First-principles data

Calculations on ordered Cd0.4Mg0.6S0.8Te0.2 (space group R3m, #160) with PBE yield a hole mass (harmonic mean over directions) of 0.310 m_e.
Calculations on Ba2Cl2CsP (space group P-6m2, #187) with PET-OMat-S (machine-learned potential) (remark: without LO-TO splitting) yield a highest zone-center phonon of 248 cm-1.